{"formula": "Sn₂SiGe₅", "sg": "Cm, #8", "xc": "SCAN", "remark": "doubtful: it includes the strain energy of another functional's geometry", "mixing energy relative to SnSi₃ and SnGe₃ in the Cm structure [meV per atom]": -0.164}
{"formula": "SnSi₂Ge", "sg": "Cm, #8", "xc": "SCAN", "remark": "doubtful: it includes the strain energy of another functional's geometry", "mixing energy relative to SnSi₃ and SnGe₃ in the Cm structure [meV per atom]": 14.22}
{"formula": "Sn₂Si₃Ge₃", "sg": "Cm, #8", "xc": "SCAN", "remark": "doubtful: it includes the strain energy of another functional's geometry", "mixing energy relative to SnSi₃ and SnGe₃ in the Cm structure [meV per atom]": -5.454}